Relaxed structures from a DFT study of an adlayer of NH on Al/Cu-terminated η2-CuAl(001) (axes b < c < a)

They can include metastable forms and reference structures, such as a clean host or a free molecule. Learned potentials proposed many of the starting structures, and made any amorphous part.

A slab (Al60Cu55HN), relaxed in rev-vdW-DF2 with the first 80 atoms held:
117
Lattice="11.861 0 0 -5.7262 10.3872 0 0 0 27.5" pbc="T T F"
Al 3.222 1.439 6
Cu 5.719 1.651 6.026
Al -0.295 3.516 6
Cu 2.202 3.728 6.026
Al 8.048 5.594 6
Cu -1.315 5.806 6.026
Al 4.531 7.671 6
Cu 7.028 7.883 6.026
Al 1.013 9.749 6
Cu 3.511 9.961 6.026
Al 8.217 1.863 6.053
Al 4.699 3.94 6.053
Al 1.182 6.018 6.053
Al -2.335 8.095 6.053
Al 6.008 10.173 6.053
Cu 1.074 1.818 7.314
Cu 9.417 3.895 7.314
Cu 5.9 5.973 7.314
Cu 2.382 8.05 7.314
Cu -1.135 10.128 7.314
Cu 10.333 1.429 7.399
Cu 6.815 3.507 7.399
Cu 3.298 5.584 7.399
Cu -0.219 7.662 7.399
Cu -3.737 9.739 7.399
Al 5.745 1.694 8.638
Al 2.228 3.772 8.638
Al -1.29 5.849 8.638
Al 7.054 7.926 8.638
Al 3.536 10.004 8.638
Al 2.954 0.985 8.86
Al -0.563 3.063 8.86
Al 7.78 5.14 8.86
Al 4.263 7.217 8.86
Al 0.745 9.295 8.86
Al 0.163 0.276 9.083
Al 8.507 2.353 9.083
Al 4.989 4.431 9.083
Al 1.472 6.508 9.083
Al -2.046 8.586 9.083
Cu 7.436 0.541 10.321
Cu 3.919 2.618 10.321
Cu 0.401 4.696 10.321
Cu -3.116 6.773 10.321
Cu 5.227 8.851 10.321
Cu 4.834 0.152 10.406
Cu 1.317 2.229 10.406
Cu -2.201 4.307 10.406
Cu 6.143 6.384 10.406
Cu 2.625 8.462 10.406
Al 9.552 0.107 11.668
Cu 0.189 0.319 11.694
Al 2.686 0.531 11.72
Al 6.035 2.185 11.668
Cu 8.532 2.397 11.694
Al -0.832 2.608 11.72
Al 2.517 4.262 11.668
Cu 5.015 4.474 11.694
Al 7.512 4.686 11.72
Al -1 6.34 11.668
Cu 1.497 6.551 11.694
Al 3.995 6.763 11.72
Al -4.518 8.417 11.668
Cu -2.02 8.629 11.694
Al 0.477 8.841 11.72
Cu 7.404 0.486 12.982
Cu 3.886 2.564 12.982
Cu 0.369 4.641 12.982
Cu -3.148 6.718 12.982
Cu 5.195 8.796 12.982
Cu 4.802 0.097 13.067
Cu 1.284 2.175 13.067
Cu -2.233 4.252 13.067
Cu 6.111 6.33 13.067
Cu 2.593 8.407 13.067
Al 0.214 0.362 14.305
Al 8.557 2.44 14.305
Al 5.04 4.517 14.305
Al 1.523 6.595 14.305
Al -1.995 8.672 14.305
Al 5.793 1.764 14.537
Al 2.312 3.842 14.502
Al 7.094 7.995 14.53
Al 3.579 10.065 14.532
Al -1.323 5.867 14.598
Al -0.533 3.062 14.713
Al 0.791 9.367 14.72
Al 2.982 1.031 14.758
Al 7.776 5.216 14.777
Al 4.279 7.255 14.779
Cu 0.615 5.053 15.946
Cu -0.278 7.559 15.894
Cu 10.24 1.279 16.072
Cu 6.758 3.376 16.095
Cu 3.138 5.462 16.13
Cu -3.832 9.595 16.075
Cu 7.707 0.98 16.188
Cu 4.186 3.052 16.176
Cu -2.811 7.204 16.233
Cu 5.45 9.253 16.195
Al 0.568 0.983 17.123
Al 8.986 3.125 17.127
Al 5.408 5.143 17.11
Al -1.621 9.265 17.111
Cu -0.467 3.226 17.201
Cu 0.815 9.418 17.206
Cu 3.042 1.132 17.254
Al 5.52 1.29 17.298
Al 1.99 3.4 17.265
Cu 7.966 5.318 17.304
Cu 4.25 7.317 17.313
Al 6.808 7.517 17.295
Al 3.225 9.504 17.264
Al -1.211 5.701 17.636
Al 1.527 6.971 17.59
N 0.183 6.323 18.714
H 0.339 5.945 19.654

A slab (Al60Cu55H3N3), relaxed in rev-vdW-DF2 with the first 80 atoms held:
121
Lattice="11.861 0 0 -5.7262 10.3872 0 0 0 27.5" pbc="T T F"
Al 3.222 1.439 6
Cu 5.719 1.651 6.026
Al -0.295 3.516 6
Cu 2.202 3.728 6.026
Al 8.048 5.594 6
Cu -1.315 5.806 6.026
Al 4.531 7.671 6
Cu 7.028 7.883 6.026
Al 1.013 9.749 6
Cu 3.511 9.961 6.026
Al 8.217 1.863 6.053
Al 4.699 3.94 6.053
Al 1.182 6.018 6.053
Al -2.335 8.095 6.053
Al 6.008 10.173 6.053
Cu 1.074 1.818 7.314
Cu 9.417 3.895 7.314
Cu 5.9 5.973 7.314
Cu 2.382 8.05 7.314
Cu -1.135 10.128 7.314
Cu 10.333 1.429 7.399
Cu 6.815 3.507 7.399
Cu 3.298 5.584 7.399
Cu -0.219 7.662 7.399
Cu -3.737 9.739 7.399
Al 5.745 1.694 8.638
Al 2.228 3.772 8.638
Al -1.29 5.849 8.638
Al 7.054 7.926 8.638
Al 3.536 10.004 8.638
Al 2.954 0.985 8.86
Al -0.563 3.063 8.86
Al 7.78 5.14 8.86
Al 4.263 7.217 8.86
Al 0.745 9.295 8.86
Al 0.163 0.276 9.083
Al 8.507 2.353 9.083
Al 4.989 4.431 9.083
Al 1.472 6.508 9.083
Al -2.046 8.586 9.083
Cu 7.436 0.541 10.321
Cu 3.919 2.618 10.321
Cu 0.401 4.696 10.321
Cu -3.116 6.773 10.321
Cu 5.227 8.851 10.321
Cu 4.834 0.152 10.406
Cu 1.317 2.229 10.406
Cu -2.201 4.307 10.406
Cu 6.143 6.384 10.406
Cu 2.625 8.462 10.406
Al 9.552 0.107 11.668
Cu 0.189 0.319 11.694
Al 2.686 0.531 11.72
Al 6.035 2.185 11.668
Cu 8.532 2.397 11.694
Al -0.832 2.608 11.72
Al 2.517 4.262 11.668
Cu 5.015 4.474 11.694
Al 7.512 4.686 11.72
Al -1 6.34 11.668
Cu 1.497 6.551 11.694
Al 3.995 6.763 11.72
Al -4.518 8.417 11.668
Cu -2.02 8.629 11.694
Al 0.477 8.841 11.72
Cu 7.404 0.486 12.982
Cu 3.886 2.564 12.982
Cu 0.369 4.641 12.982
Cu -3.148 6.718 12.982
Cu 5.195 8.796 12.982
Cu 4.802 0.097 13.067
Cu 1.284 2.175 13.067
Cu -2.233 4.252 13.067
Cu 6.111 6.33 13.067
Cu 2.593 8.407 13.067
Al 0.214 0.362 14.305
Al 8.557 2.44 14.305
Al 5.04 4.517 14.305
Al 1.523 6.595 14.305
Al -1.995 8.672 14.305
Al 5.773 1.768 14.52
Al 2.264 3.852 14.515
Al -1.237 5.92 14.515
Al 7.104 7.987 14.521
Al 3.574 10.067 14.516
Al 3.003 1.037 14.783
Al -0.531 3.117 14.751
Al 7.802 5.208 14.783
Al 4.292 7.258 14.751
Al 0.766 9.34 14.751
Cu 3.208 5.449 16.05
Cu 7.687 0.963 16.139
Cu 10.26 1.306 16.061
Cu 6.731 3.384 16.065
Cu -0.294 7.517 16.05
Cu 5.476 9.273 16.138
Cu -3.803 9.606 16.065
Cu 4.15 3.016 16.161
Cu 0.626 5.077 16.162
Cu -2.88 7.168 16.161
Al 0.562 0.946 17.186
Al 8.901 3.027 17.186
Al 5.273 4.971 17.246
Cu 4.309 7.372 17.213
Al -1.709 9.095 17.246
Cu 0.86 9.41 17.213
Cu 2.997 1.143 17.309
Al 5.631 1.456 17.346
Cu -0.484 3.196 17.284
Cu 7.897 5.253 17.309
Al 1.76 6.996 17.264
Al 6.901 7.711 17.346
Al 2.009 3.406 17.355
Al -1.505 5.481 17.355
Al 3.42 9.805 17.35
N 4.665 0.133 18.295
N 6.207 6.228 18.296
N 2.574 8.375 18.272
H 4.646 0.119 19.32
H 6.204 6.204 19.32
H 2.565 8.361 19.297

A slab (Al60Cu55H3N3), relaxed in rev-vdW-DF2 with the first 80 atoms held:
121
Lattice="11.861 0 0 -5.7262 10.3872 0 0 0 27.5" pbc="T T F"
Al 3.222 1.439 6
Cu 5.719 1.651 6.026
Al -0.295 3.516 6
Cu 2.202 3.728 6.026
Al 8.048 5.594 6
Cu -1.315 5.806 6.026
Al 4.531 7.671 6
Cu 7.028 7.883 6.026
Al 1.013 9.749 6
Cu 3.511 9.961 6.026
Al 8.217 1.863 6.053
Al 4.699 3.94 6.053
Al 1.182 6.018 6.053
Al -2.335 8.095 6.053
Al 6.008 10.173 6.053
Cu 1.074 1.818 7.314
Cu 9.417 3.895 7.314
Cu 5.9 5.973 7.314
Cu 2.382 8.05 7.314
Cu -1.135 10.128 7.314
Cu 10.333 1.429 7.399
Cu 6.815 3.507 7.399
Cu 3.298 5.584 7.399
Cu -0.219 7.662 7.399
Cu -3.737 9.739 7.399
Al 5.745 1.694 8.638
Al 2.228 3.772 8.638
Al -1.29 5.849 8.638
Al 7.054 7.926 8.638
Al 3.536 10.004 8.638
Al 2.954 0.985 8.86
Al -0.563 3.063 8.86
Al 7.78 5.14 8.86
Al 4.263 7.217 8.86
Al 0.745 9.295 8.86
Al 0.163 0.276 9.083
Al 8.507 2.353 9.083
Al 4.989 4.431 9.083
Al 1.472 6.508 9.083
Al -2.046 8.586 9.083
Cu 7.436 0.541 10.321
Cu 3.919 2.618 10.321
Cu 0.401 4.696 10.321
Cu -3.116 6.773 10.321
Cu 5.227 8.851 10.321
Cu 4.834 0.152 10.406
Cu 1.317 2.229 10.406
Cu -2.201 4.307 10.406
Cu 6.143 6.384 10.406
Cu 2.625 8.462 10.406
Al 9.552 0.107 11.668
Cu 0.189 0.319 11.694
Al 2.686 0.531 11.72
Al 6.035 2.185 11.668
Cu 8.532 2.397 11.694
Al -0.832 2.608 11.72
Al 2.517 4.262 11.668
Cu 5.015 4.474 11.694
Al 7.512 4.686 11.72
Al -1 6.34 11.668
Cu 1.497 6.551 11.694
Al 3.995 6.763 11.72
Al -4.518 8.417 11.668
Cu -2.02 8.629 11.694
Al 0.477 8.841 11.72
Cu 7.404 0.486 12.982
Cu 3.886 2.564 12.982
Cu 0.369 4.641 12.982
Cu -3.148 6.718 12.982
Cu 5.195 8.796 12.982
Cu 4.802 0.097 13.067
Cu 1.284 2.175 13.067
Cu -2.233 4.252 13.067
Cu 6.111 6.33 13.067
Cu 2.593 8.407 13.067
Al 0.214 0.362 14.305
Al 8.557 2.44 14.305
Al 5.04 4.517 14.305
Al 1.523 6.595 14.305
Al -1.995 8.672 14.305
Al 5.778 1.772 14.525
Al -1.274 5.939 14.513
Al 7.095 8.007 14.516
Al 3.572 10.081 14.501
Al 2.281 3.771 14.562
Al -0.583 3.093 14.721
Al 4.289 7.29 14.744
Al 3.012 1.015 14.765
Al 7.813 5.18 14.758
Al 0.792 9.329 14.796
Cu 0.618 5.046 15.945
Cu 3.217 5.469 15.929
Cu 10.23 1.276 16.069
Cu 6.722 3.373 16.063
Cu -0.236 7.477 16.128
Cu -3.829 9.616 16.091
Cu 7.646 0.936 16.19
Cu 4.135 3.069 16.215
Cu -2.881 7.207 16.154
Cu 5.477 9.285 16.171
Al 0.588 1.033 17.158
Al 8.815 2.926 17.21
Cu -0.467 3.193 17.189
Al 5.342 5.099 17.167
Cu 7.794 5.325 17.245
Cu 4.353 7.322 17.243
Al -1.646 9.27 17.154
Al 3.318 9.634 17.226
Cu 3.016 1.196 17.295
Al 5.497 1.307 17.345
Al -1.4 5.642 17.311
Al 6.819 7.582 17.349
Cu 0.794 9.392 17.338
Al 2.022 3.624 17.633
Al 1.804 6.537 17.72
N 2.494 8.237 18.231
N -2.121 4.191 18.259
N 1.859 5.058 18.812
H 2.59 8.353 19.25
H -2.085 4.145 19.283
H 1.925 5.009 19.831

A slab (Al60Cu55H3N3), relaxed in rev-vdW-DF2 with the first 80 atoms held:
121
Lattice="11.861 0 0 -5.7262 10.3872 0 0 0 27.5" pbc="T T F"
Al 3.222 1.439 6
Cu 5.719 1.651 6.026
Al -0.295 3.516 6
Cu 2.202 3.728 6.026
Al 8.048 5.594 6
Cu -1.315 5.806 6.026
Al 4.531 7.671 6
Cu 7.028 7.883 6.026
Al 1.013 9.749 6
Cu 3.511 9.961 6.026
Al 8.217 1.863 6.053
Al 4.699 3.94 6.053
Al 1.182 6.018 6.053
Al -2.335 8.095 6.053
Al 6.008 10.173 6.053
Cu 1.074 1.818 7.314
Cu 9.417 3.895 7.314
Cu 5.9 5.973 7.314
Cu 2.382 8.05 7.314
Cu -1.135 10.128 7.314
Cu 10.333 1.429 7.399
Cu 6.815 3.507 7.399
Cu 3.298 5.584 7.399
Cu -0.219 7.662 7.399
Cu -3.737 9.739 7.399
Al 5.745 1.694 8.638
Al 2.228 3.772 8.638
Al -1.29 5.849 8.638
Al 7.054 7.926 8.638
Al 3.536 10.004 8.638
Al 2.954 0.985 8.86
Al -0.563 3.063 8.86
Al 7.78 5.14 8.86
Al 4.263 7.217 8.86
Al 0.745 9.295 8.86
Al 0.163 0.276 9.083
Al 8.507 2.353 9.083
Al 4.989 4.431 9.083
Al 1.472 6.508 9.083
Al -2.046 8.586 9.083
Cu 7.436 0.541 10.321
Cu 3.919 2.618 10.321
Cu 0.401 4.696 10.321
Cu -3.116 6.773 10.321
Cu 5.227 8.851 10.321
Cu 4.834 0.152 10.406
Cu 1.317 2.229 10.406
Cu -2.201 4.307 10.406
Cu 6.143 6.384 10.406
Cu 2.625 8.462 10.406
Al 9.552 0.107 11.668
Cu 0.189 0.319 11.694
Al 2.686 0.531 11.72
Al 6.035 2.185 11.668
Cu 8.532 2.397 11.694
Al -0.832 2.608 11.72
Al 2.517 4.262 11.668
Cu 5.015 4.474 11.694
Al 7.512 4.686 11.72
Al -1 6.34 11.668
Cu 1.497 6.551 11.694
Al 3.995 6.763 11.72
Al -4.518 8.417 11.668
Cu -2.02 8.629 11.694
Al 0.477 8.841 11.72
Cu 7.404 0.486 12.982
Cu 3.886 2.564 12.982
Cu 0.369 4.641 12.982
Cu -3.148 6.718 12.982
Cu 5.195 8.796 12.982
Cu 4.802 0.097 13.067
Cu 1.284 2.175 13.067
Cu -2.233 4.252 13.067
Cu 6.111 6.33 13.067
Cu 2.593 8.407 13.067
Al 0.214 0.362 14.305
Al 8.557 2.44 14.305
Al 5.04 4.517 14.305
Al 1.523 6.595 14.305
Al -1.995 8.672 14.305
Al 5.807 1.772 14.516
Al 2.266 3.832 14.514
Al -1.261 5.926 14.521
Al 3.561 10.112 14.506
Al 7.082 7.936 14.564
Al 2.993 1.058 14.736
Al 4.26 7.248 14.715
Al -0.565 3.09 14.778
Al 7.851 5.172 14.793
Al 0.768 9.345 14.757
Cu -3.805 9.631 15.908
Cu 5.454 9.195 15.981
Cu 10.318 1.197 16.146
Cu 6.762 3.37 16.079
Cu 3.222 5.434 16.081
Cu -0.3 7.52 16.093
Cu 7.678 0.95 16.181
Cu 4.196 3.045 16.153
Cu 0.648 5.091 16.159
Cu -2.885 7.227 16.187
Al 5.44 5.177 17.147
Al 1.897 7.21 17.147
Al -1.689 9.276 17.146
Cu 3.045 1.107 17.235
Al 8.905 2.888 17.229
Cu -0.371 3.046 17.235
Cu 4.365 7.362 17.203
Al 5.512 1.32 17.325
Al 2.088 3.47 17.282
Cu 7.816 5.385 17.317
Al -1.425 5.566 17.323
Cu 0.81 9.442 17.266
Al 3.33 9.612 17.295
Al 6.919 7.806 17.635
Al 0.541 0.329 17.716
N 1.289 2.015 18.234
N 9.435 4.327 18.313
N -5.064 9.243 18.816
H 1.374 2.104 19.256
H 9.405 4.324 19.337
H 6.341 9.132 19.726

A slab (Al60Cu55H3N3), relaxed in rev-vdW-DF2 with the first 80 atoms held:
121
Lattice="11.861 0 0 -5.7262 10.3872 0 0 0 27.5" pbc="T T F"
Al 3.222 1.439 6
Cu 5.719 1.651 6.026
Al -0.295 3.516 6
Cu 2.202 3.728 6.026
Al 8.048 5.594 6
Cu -1.315 5.806 6.026
Al 4.531 7.671 6
Cu 7.028 7.883 6.026
Al 1.013 9.749 6
Cu 3.511 9.961 6.026
Al 8.217 1.863 6.053
Al 4.699 3.94 6.053
Al 1.182 6.018 6.053
Al -2.335 8.095 6.053
Al 6.008 10.173 6.053
Cu 1.074 1.818 7.314
Cu 9.417 3.895 7.314
Cu 5.9 5.973 7.314
Cu 2.382 8.05 7.314
Cu -1.135 10.128 7.314
Cu 10.333 1.429 7.399
Cu 6.815 3.507 7.399
Cu 3.298 5.584 7.399
Cu -0.219 7.662 7.399
Cu -3.737 9.739 7.399
Al 5.745 1.694 8.638
Al 2.228 3.772 8.638
Al -1.29 5.849 8.638
Al 7.054 7.926 8.638
Al 3.536 10.004 8.638
Al 2.954 0.985 8.86
Al -0.563 3.063 8.86
Al 7.78 5.14 8.86
Al 4.263 7.217 8.86
Al 0.745 9.295 8.86
Al 0.163 0.276 9.083
Al 8.507 2.353 9.083
Al 4.989 4.431 9.083
Al 1.472 6.508 9.083
Al -2.046 8.586 9.083
Cu 7.436 0.541 10.321
Cu 3.919 2.618 10.321
Cu 0.401 4.696 10.321
Cu -3.116 6.773 10.321
Cu 5.227 8.851 10.321
Cu 4.834 0.152 10.406
Cu 1.317 2.229 10.406
Cu -2.201 4.307 10.406
Cu 6.143 6.384 10.406
Cu 2.625 8.462 10.406
Al 9.552 0.107 11.668
Cu 0.189 0.319 11.694
Al 2.686 0.531 11.72
Al 6.035 2.185 11.668
Cu 8.532 2.397 11.694
Al -0.832 2.608 11.72
Al 2.517 4.262 11.668
Cu 5.015 4.474 11.694
Al 7.512 4.686 11.72
Al -1 6.34 11.668
Cu 1.497 6.551 11.694
Al 3.995 6.763 11.72
Al -4.518 8.417 11.668
Cu -2.02 8.629 11.694
Al 0.477 8.841 11.72
Cu 7.404 0.486 12.982
Cu 3.886 2.564 12.982
Cu 0.369 4.641 12.982
Cu -3.148 6.718 12.982
Cu 5.195 8.796 12.982
Cu 4.802 0.097 13.067
Cu 1.284 2.175 13.067
Cu -2.233 4.252 13.067
Cu 6.111 6.33 13.067
Cu 2.593 8.407 13.067
Al 0.214 0.362 14.305
Al 8.557 2.44 14.305
Al 5.04 4.517 14.305
Al 1.523 6.595 14.305
Al -1.995 8.672 14.305
Al 2.252 3.881 14.505
Al -1.228 5.927 14.515
Al 7.092 7.985 14.515
Al 3.565 10.082 14.52
Al 5.774 1.703 14.565
Al 2.952 1.014 14.713
Al 7.819 5.211 14.737
Al -0.539 3.113 14.758
Al 4.26 7.244 14.778
Al 0.817 9.329 14.795
Cu 6.745 3.398 15.911
Cu 4.144 2.961 15.977
Cu 10.254 1.288 16.092
Cu 3.283 5.351 16.147
Cu -0.273 7.526 16.079
Cu -3.814 9.587 16.081
Cu 7.667 0.995 16.189
Cu 0.643 5.105 16.181
Cu -2.839 7.199 16.153
Cu 5.473 9.246 16.159
Al 0.588 0.976 17.147
Al 8.866 3.044 17.143
Al -1.595 9.331 17.147
Cu 3.055 1.129 17.199
Cu 7.87 5.261 17.237
Al 1.869 7.043 17.229
Cu 4.453 7.202 17.236
Cu -0.497 3.21 17.266
Al 2.022 3.38 17.294
Al -1.523 5.475 17.325
Al 6.913 7.626 17.283
Cu 0.781 9.539 17.32
Al 3.402 9.721 17.322
Al 5.608 1.572 17.637
Al 5.36 4.486 17.716
N 6.118 6.169 18.231
N 2.404 8.48 18.313
N 5.471 3.01 18.814
H 6.201 6.256 19.253
H 2.378 8.475 19.336
H 5.028 2.901 19.731

A slab (Al60Cu55H5N5), relaxed in rev-vdW-DF2 with the first 80 atoms held:
125
Lattice="11.861 0 0 -5.7262 10.3872 0 0 0 27.5" pbc="T T F"
Al 3.222 1.439 6
Cu 5.719 1.651 6.026
Al -0.295 3.516 6
Cu 2.202 3.728 6.026
Al 8.048 5.594 6
Cu -1.315 5.806 6.026
Al 4.531 7.671 6
Cu 7.028 7.883 6.026
Al 1.013 9.749 6
Cu 3.511 9.961 6.026
Al 8.217 1.863 6.053
Al 4.699 3.94 6.053
Al 1.182 6.018 6.053
Al -2.335 8.095 6.053
Al 6.008 10.173 6.053
Cu 1.074 1.818 7.314
Cu 9.417 3.895 7.314
Cu 5.9 5.973 7.314
Cu 2.382 8.05 7.314
Cu -1.135 10.128 7.314
Cu 10.333 1.429 7.399
Cu 6.815 3.507 7.399
Cu 3.298 5.584 7.399
Cu -0.219 7.662 7.399
Cu -3.737 9.739 7.399
Al 5.745 1.694 8.638
Al 2.228 3.772 8.638
Al -1.29 5.849 8.638
Al 7.054 7.926 8.638
Al 3.536 10.004 8.638
Al 2.954 0.985 8.86
Al -0.563 3.063 8.86
Al 7.78 5.14 8.86
Al 4.263 7.217 8.86
Al 0.745 9.295 8.86
Al 0.163 0.276 9.083
Al 8.507 2.353 9.083
Al 4.989 4.431 9.083
Al 1.472 6.508 9.083
Al -2.046 8.586 9.083
Cu 7.436 0.541 10.321
Cu 3.919 2.618 10.321
Cu 0.401 4.696 10.321
Cu -3.116 6.773 10.321
Cu 5.227 8.851 10.321
Cu 4.834 0.152 10.406
Cu 1.317 2.229 10.406
Cu -2.201 4.307 10.406
Cu 6.143 6.384 10.406
Cu 2.625 8.462 10.406
Al 9.552 0.107 11.668
Cu 0.189 0.319 11.694
Al 2.686 0.531 11.72
Al 6.035 2.185 11.668
Cu 8.532 2.397 11.694
Al -0.832 2.608 11.72
Al 2.517 4.262 11.668
Cu 5.015 4.474 11.694
Al 7.512 4.686 11.72
Al -1 6.34 11.668
Cu 1.497 6.551 11.694
Al 3.995 6.763 11.72
Al -4.518 8.417 11.668
Cu -2.02 8.629 11.694
Al 0.477 8.841 11.72
Cu 7.404 0.486 12.982
Cu 3.886 2.564 12.982
Cu 0.369 4.641 12.982
Cu -3.148 6.718 12.982
Cu 5.195 8.796 12.982
Cu 4.802 0.097 13.067
Cu 1.284 2.175 13.067
Cu -2.233 4.252 13.067
Cu 6.111 6.33 13.067
Cu 2.593 8.407 13.067
Al 0.214 0.362 14.305
Al 8.557 2.44 14.305
Al 5.04 4.517 14.305
Al 1.523 6.595 14.305
Al -1.995 8.672 14.305
Al 5.782 1.783 14.514
Al -1.253 5.952 14.492
Al 7.093 7.993 14.509
Al 3.561 10.088 14.496
Al 2.272 3.769 14.576
Al -0.558 3.098 14.741
Al 4.291 7.272 14.737
Al 3.013 1.044 14.799
Al 7.808 5.178 14.758
Al 0.779 9.333 14.794
Cu 3.209 5.47 15.948
Cu 0.623 5.053 15.982
Cu 10.218 1.291 16.055
Cu 6.711 3.375 16.057
Cu -2.872 7.185 16.134
Cu -0.23 7.474 16.133
Cu 5.467 9.256 16.141
Cu -3.8 9.604 16.065
Cu 7.634 0.934 16.166
Cu 4.092 3.039 16.236
Al 0.496 0.869 17.148
Cu -0.496 3.19 17.198
Cu 7.825 5.283 17.226
Cu 4.313 7.342 17.195
Al -1.644 9.226 17.205
Cu 3.059 1.107 17.344
Al 8.785 2.891 17.251
Al 5.236 4.948 17.252
Al -1.413 5.624 17.32
Cu 0.796 9.401 17.339
Al 3.36 9.71 17.271
Al 5.517 1.331 17.37
Al 6.917 7.71 17.353
Al 2.09 3.817 17.726
Al 1.806 6.664 17.707
N 1.324 2.156 18.25
N -2.151 4.179 18.285
N 6.076 6.289 18.279
N 2.49 8.351 18.261
N 1.925 5.244 18.878
H 1.213 2.042 19.266
H -2.137 4.155 19.31
H 6.053 6.266 19.304
H 2.578 8.432 19.282
H 1.662 5.203 19.865

A slab (Al60Cu55H5N5), relaxed in rev-vdW-DF2 with the first 80 atoms held:
125
Lattice="11.861 0 0 -5.7262 10.3872 0 0 0 27.5" pbc="T T F"
Al 3.222 1.439 6
Cu 5.719 1.651 6.026
Al -0.295 3.516 6
Cu 2.202 3.728 6.026
Al 8.048 5.594 6
Cu -1.315 5.806 6.026
Al 4.531 7.671 6
Cu 7.028 7.883 6.026
Al 1.013 9.749 6
Cu 3.511 9.961 6.026
Al 8.217 1.863 6.053
Al 4.699 3.94 6.053
Al 1.182 6.018 6.053
Al -2.335 8.095 6.053
Al 6.008 10.173 6.053
Cu 1.074 1.818 7.314
Cu 9.417 3.895 7.314
Cu 5.9 5.973 7.314
Cu 2.382 8.05 7.314
Cu -1.135 10.128 7.314
Cu 10.333 1.429 7.399
Cu 6.815 3.507 7.399
Cu 3.298 5.584 7.399
Cu -0.219 7.662 7.399
Cu -3.737 9.739 7.399
Al 5.745 1.694 8.638
Al 2.228 3.772 8.638
Al -1.29 5.849 8.638
Al 7.054 7.926 8.638
Al 3.536 10.004 8.638
Al 2.954 0.985 8.86
Al -0.563 3.063 8.86
Al 7.78 5.14 8.86
Al 4.263 7.217 8.86
Al 0.745 9.295 8.86
Al 0.163 0.276 9.083
Al 8.507 2.353 9.083
Al 4.989 4.431 9.083
Al 1.472 6.508 9.083
Al -2.046 8.586 9.083
Cu 7.436 0.541 10.321
Cu 3.919 2.618 10.321
Cu 0.401 4.696 10.321
Cu -3.116 6.773 10.321
Cu 5.227 8.851 10.321
Cu 4.834 0.152 10.406
Cu 1.317 2.229 10.406
Cu -2.201 4.307 10.406
Cu 6.143 6.384 10.406
Cu 2.625 8.462 10.406
Al 9.552 0.107 11.668
Cu 0.189 0.319 11.694
Al 2.686 0.531 11.72
Al 6.035 2.185 11.668
Cu 8.532 2.397 11.694
Al -0.832 2.608 11.72
Al 2.517 4.262 11.668
Cu 5.015 4.474 11.694
Al 7.512 4.686 11.72
Al -1 6.34 11.668
Cu 1.497 6.551 11.694
Al 3.995 6.763 11.72
Al -4.518 8.417 11.668
Cu -2.02 8.629 11.694
Al 0.477 8.841 11.72
Cu 7.404 0.486 12.982
Cu 3.886 2.564 12.982
Cu 0.369 4.641 12.982
Cu -3.148 6.718 12.982
Cu 5.195 8.796 12.982
Cu 4.802 0.097 13.067
Cu 1.284 2.175 13.067
Cu -2.233 4.252 13.067
Cu 6.111 6.33 13.067
Cu 2.593 8.407 13.067
Al 0.214 0.362 14.305
Al 8.557 2.44 14.305
Al 5.04 4.517 14.305
Al 1.523 6.595 14.305
Al -1.995 8.672 14.305
Al 5.728 1.74 14.546
Al 2.318 3.837 14.507
Al 7.116 8.012 14.513
Al 3.622 10.061 14.488
Al -1.334 5.858 14.594
Al -0.533 3.032 14.727
Al 0.777 9.302 14.686
Al 2.958 1.058 14.806
Al 7.787 5.224 14.752
Al 4.276 7.258 14.8
Cu 7.618 0.883 15.929
Cu 6.748 3.386 15.931
Cu -0.298 7.521 15.931
Cu 0.582 5.033 15.967
Cu 10.141 1.284 16.139
Cu -3.82 9.614 16.083
Cu 4.205 3.03 16.188
Cu 3.125 5.473 16.16
Cu -2.819 7.196 16.231
Cu 5.478 9.235 16.181
Cu -0.755 3.264 17.143
Al 0.458 0.903 17.202
Al 5.398 5.078 17.157
Al -1.609 9.269 17.178
Cu 0.797 9.408 17.15
Al 3.326 9.7 17.222
Cu 3.193 1.103 17.334
Al 2.027 3.534 17.297
Cu 7.889 5.271 17.262
Cu 4.326 7.31 17.325
Al 6.844 7.526 17.34
Al 5.756 1.468 17.644
Al 8.433 2.703 17.672
Al -1.272 5.728 17.681
Al 1.408 6.861 17.695
N 9.525 4.199 18.226
N 2.506 8.326 18.226
N 1.466 2.052 18.286
N 7.131 2.014 18.782
N 0.09 6.231 18.82
H 2.522 8.475 19.243
H 1.446 2.045 19.309
H -2.302 4.188 19.258
H 7.135 1.915 19.8
H 0.112 6.139 19.838
